Simulation summary

rev-vdW-DF2 predicts that the manganese palladium arsenide MnPd5As (space group P4/mmm, #123) (spin spiral, turn angle 120°) has a magnetic moment per atom of 0.0 μ_B/atom.
BEEF-vdW gives intermetallic Fe2Pt7 (space group P-31m, #162) (ε_[0001] = +1.5%, uniaxial) a magnetic moment per atom of 1.0 μ_B/atom.
r²SCAN gives AlB2-type chromium diboride a magnetic moment per atom of 0.7 μ_B/atom.
GGA-PBEsol predicts that intermetallic Co2Ni2CuRu2 (space group Pm, #6) has a magnetic moment per atom of 0.3 μ_B/atom.
MS0 predicts that CrWSi4C6 (space group P3m1, #156) ((0001) biaxial strain, ε = +1.6%) has a magnetic moment per atom of 0.2 μ_B/atom.
SCAN predicts that Mn2CoZnC (space group P4/mmm) has a magnetic moment per atom of 1.5 μ_B/atom.
GGA-PBEsol predicts that CeZnPO (space group R-3m) (+0.75% biaxial strain in the (10-10) plane) has a magnetic moment per atom of 0.2 μ_B/atom.
GGA-PBEsol gives MoAsF6 (space group R-3, #148) a magnetic moment per atom of 0.4 μ_B/atom.
BEEF-vdW gives Co2Al (space group P63/mmc) (on the lattice of Pd2Al) a magnetic moment per atom of 0.9 μ_B/atom.
HSE predicts that CoC4N2H4Br2 (space group Cmmm, #65) has a magnetic moment per atom of 0.1 μ_B/atom.
r²SCAN predicts that Fe2Mn2Sc4Si3Ge (space group Pm, #6) ((010) biaxial strain, ε = -3%) has a magnetic moment per atom of 0.9 μ_B/atom.
r²SCAN predicts that intermetallic FeCo3Pd (space group P-1, #2) (P-1-type order, 62% pairs of dissimilar atoms) has a magnetic moment per atom of 1.7 μ_B/atom.